First-principles data

| compound | space group | system | theory | remark | result |
|---|---|---|---|---|---|
| ordered WS$_{0.25}$Se$_{1.75}$ | No. 156 | - | vdW-DF-C09 | - | theoretical largest gap near E$_F$ 0.788 eV; theoretical energy of the lowest unoccupied state relative to the highest occupied state 0.788 eV |
| CdCl2 | R-3m | sheet, 5 layers | r2SCAN+D4 | - | E$_{vac}$ − E$_{CBM}$ 4.1 eV |
| ordered Ge$_{2.5}$Si$_{0.5}$N$_4$ | No. 82 | neutral vacancy on the N sublattice (next to 3 Ge), 28-atom cell | r2SCAN meta-GGA | - | average outward displacement of the defect's nearest neighbors -0.100 Å; maximum host-atom displacement Δr$_{max}$ 0.199 Å |
| Pt$_2$Cu$_3$ | No. 166 | - | PET-MAD-S 1.6 (machine-learned potential) | - | elastic constant C$_{44}$ 55.20 GPa |
| ordered AlSb$_{0.5}$As$_{0.5}$ | No. 115 | - | PET-OMAD-S (machine-learned potential) | - | excess enthalpy over a mechanical mixture of F$\bar{4}$3m AlSb and F$\bar{4}$3m AlAs 25.79 meV/atom |
| CuBr$_2$ | No. 12 | 2D sheet, 2 layers | PBE+D3(BJ) | - | energy of cleavage 0.3 J/m2 |
| delafossite LaCuO2 | R-3m | (11-20) surface, 5.8 Å film | DFT (PBE) | - | ionization potential (IP) 3.3 eV |
| ZnCdSSe | No. 6 | - | DFT (PBE) | - | crystallographic density D$_x$ 4.848 g cm⁻³; mean nearest-neighbour distance 2.457 Å; lattice parameter a 7.169 Å; lattice parameter b 4.099 Å; lattice parameter c 7.178 Å; angle β between the conventional lattice vectors a and c 110.3 deg |
| ordered Mg$_{0.5}$Cd$_{0.5}$Se | No. 156 | (11$\bar{2}$0) slab, 4.3 Å film | DFT (PBEsol) | - | ionization potential (IP) 6.1 eV |
| SnSi$_4$C$_3$Ge$_2$ | No. 156 | - | GFN1-xTB (tight binding) | - | elastic constant C$_{33}$ 246.8 GPa; elastic constant C$_{44}$ 38.11 GPa; ν$_{VRH}$ 0.307; calculated Vickers hardness (empirical relation) 7.633 GPa |
| NaInOS | No. 25 | neutral In-on-Na antisite defect, 32-atom cell, from the pure elements | MACE-MPA-0 (machine-learned potential) | - | energy of formation 1.5 eV |
| YSc$_2$AlN$_4$ | No. 8 | O replacing N (next to 1 Al, 4 Sc and 1 Y), 1 in 16 | MACE-MPA-0 (machine-learned potential) | - | substitution energy E$_{sub}$ -3.3 eV |
| PtNiGeSi | P21/m | (010) surface, 7.1 Å film | r2SCAN meta-GGA | - | density of states N(E) averaged over approximately E$_F$ ± 0.2 eV 0.510 states/eV per atom |
| Ta2Pt2S5ClSe2 | Cm | close pair | DFT-LDA | doubtful: the cells may differ in a second way, such as a distortion that only some of them made, so their differences needn't come from the stated change | density of states N(E) averaged over approximately E$_F$ ± 0.4 eV 0.376 states/eV per atom |
| InGaPAs | Pmn21 | (100) surface, 8.3 Å film | DFT-LDA | - | ionization potential (IP) 5.3 eV |
| rhombohedral LaOF | R-3m | (11-20) surface, 8.0 Å film | DFT (PBEsol) | - | surface formation energy 0.9 J/m2 |